| crystal | symmetry | theory | result |
|---|---|---|---|
| Ni1 Pt6 Zn1 | P4/mmm | DFT-r2SCAN | number of electrons in occupied 3d states per Ni atom 8.7; normalized first moment of the occupied Ni 3d projected density of states about EF -2.03 eV; number of electrons in occupied 5d states per Pt atom 9.0; normalized first moment of the occupied Pt 5d projected density of states about EF -3.52 eV; number of electrons in occupied 3d states per Zn atom 10; normalized first moment of the occupied Zn 3d projected density of states about EF -7.29 eV |
| Bi1 Cu1 O1 S1 | P4/nmm | DFT-r2SCAN | number of electrons in occupied 6s states per Bi atom 1.8; DOS-weighted average of E − E_VBM over occupied Bi 6s states -10.33 eV; number of electrons in occupied 6p states per Bi atom 1.5; DOS-weighted average of E − E_VBM over occupied Bi 6p states -5.37 eV; number of electrons in occupied 3d states per Cu atom 9.8; DOS-weighted average of E − E_VBM over occupied Cu 3d states -2.01 eV |
| Au2 In1 Zn2 | I4/mmm | DFT-r2SCAN | number of electrons in occupied 5d states per Au atom 9.7; normalized first moment of the occupied Au 5d projected density of states about EF -5.05 eV; number of electrons in occupied 3d states per Zn atom 10; normalized first moment of the occupied Zn 3d projected density of states about EF -7.74 eV; number of electrons in occupied 5s states per In atom 1.5; normalized first moment of the occupied In 5s projected density of states about EF -5.05 eV |
| Mo3 Ti3 V2 | Immm | DFT-r2SCAN | number of electrons in occupied 3d states per Ti atom 2.8; normalized first moment of the occupied Ti 3d projected density of states about EF -1.47 eV; number of electrons in occupied 3d states per V atom 3.9; normalized first moment of the occupied V 3d projected density of states about EF -1.47 eV; number of electrons in occupied 4d states per Mo atom 5.5; normalized first moment of the occupied Mo 4d projected density of states about EF -1.86 eV |
| As1 Mg1 Se3 | R-3 | r2SCAN+rVV10 | number of electrons in occupied 4s states per As atom 1.5; DOS-weighted average of E − E_VBM over occupied As 4s states -12.08 eV; number of electrons in occupied 4p states per As atom 2.9; number of electrons in occupied 4p states per Se atom 4.6; DOS-weighted average of E − E_VBM over occupied Se 4p states -1.93 eV |
| Rh1 Ru2 V3 | P4/mmm | DFT-r2SCAN | number of electrons in occupied 3d states per V atom 3.8; normalized first moment of the occupied V 3d projected density of states about EF -2.52 eV; number of electrons in occupied 4d states per Ru atom 7.3; normalized first moment of the occupied Ru 4d projected density of states about EF -3.55 eV; number of electrons in occupied 4d states per Rh atom 8.3; normalized first moment of the occupied Rh 4d projected density of states about EF -3.55 eV |
| Mg14CuZn | P-6m2 | DFT-r2SCAN | number of electrons in occupied 3d states per Cu atom 9.9; normalized first moment of the occupied Cu 3d projected density of states about EF -2.85 eV; number of electrons in occupied 3d states per Zn atom 10; normalized first moment of the occupied Zn 3d projected density of states about EF -7.41 eV |
| Ti | R-3m | DFT-r2SCAN | number of electrons in occupied 3d states per Ti atom 2.9; normalized first moment of the occupied Ti 3d projected density of states about EF -1.31 eV |
| Ni1 P1 Te1 | Pmn21 | DFT-r2SCAN | number of electrons in occupied 3p states per P atom 3.6; normalized first moment of the occupied P 3p projected density of states about EF -4.06 eV; number of electrons in occupied 3d states per Ni atom 8.8; normalized first moment of the occupied Ni 3d projected density of states about EF -2.76 eV; number of electrons in occupied 5s states per Te atom 1.9; normalized first moment of the occupied Te 5s projected density of states about EF -12.22 eV |
| Al1 Pd4 Zn1 | Pnma | DFT-r2SCAN | number of electrons in occupied 4d states per Pd atom 9.4; normalized first moment of the occupied Pd 4d projected density of states about EF -2.95 eV; number of electrons in occupied 3d states per Zn atom 10; normalized first moment of the occupied Zn 3d projected density of states about EF -7.14 eV; number of electrons in occupied 3p states per Al atom 2.0; normalized first moment of the occupied Al 3p projected density of states about EF -4.01 eV |
| CoGaRhO4 | P4122 | r2SCAN+U | number of electrons in occupied 4d states per Rh atom 7.3; DOS-weighted average of E − E_VBM over occupied Rh 4d states -2.05 eV; number of electrons in occupied 2p states per O atom 5.0; DOS-weighted average of E − E_VBM over occupied O 2p states -4.38 eV |
| TaMo3B2C2 | Amm2 | DFT-r2SCAN | number of electrons in occupied 5d states per Ta atom 3.7; number of electrons in occupied 4d states per Mo atom 5.1; normalized first moment of the occupied Mo 4d projected density of states about EF -4.01 eV; number of electrons in occupied 2p states per B atom 2.4; normalized first moment of the occupied B 2p projected density of states about EF -5.40 eV; number of electrons in occupied 2p states per C atom 3.3 |
| Ac3ZnFe2O9 | P-3m1 | r2SCAN+U | number of electrons in occupied 3d states per Zn atom 9.9; normalized first moment of the occupied Zn 3d projected density of states about EF -5.56 eV; number of electrons in occupied 3d states per Fe atom 5.6; normalized first moment of the occupied Fe 3d projected density of states about EF -6.44 eV; number of electrons in occupied 6d states per Ac atom 1.0; normalized first moment of the occupied Ac 6d projected density of states about EF -3.76 eV |
| Ce2 N2 Pu1 Sb2 | C2/m | DFT-r2SCAN | number of electrons in occupied 5d states per Ce atom 1.8; DOS-weighted average of E − E_VBM over occupied Ce 5d states -2.85 eV; number of electrons in occupied 4f states per Ce atom 1.0; DOS-weighted average of E − E_VBM over occupied Ce 4f states -1.22 eV; number of electrons in occupied 6d states per Pu atom 2.2; DOS-weighted average of E − E_VBM over occupied Pu 6d states -2.99 eV |
| Ba1 Ge1 In3 | I4mm | DFT-r2SCAN | number of electrons in occupied 4s states per Ge atom 1.4; normalized first moment of the occupied Ge 4s projected density of states about EF -8.71 eV; number of electrons in occupied 4p states per Ge atom 3.0; normalized first moment of the occupied Ge 4p projected density of states about EF -3.15 eV |
| yttrium aluminium monoclinic (Y4Al2O9) | - | DFT-r2SCAN | number of electrons in occupied 4d states per Y atom 1.1; DOS-weighted average of E − E_VBM over occupied Y 4d states -2.01 eV; number of electrons in occupied 3p states per Al atom 0.7; DOS-weighted average of E − E_VBM over occupied Al 3p states -2.69 eV; number of electrons in occupied 2p states per O atom 5.0; DOS-weighted average of E − E_VBM over occupied O 2p states -1.56 eV |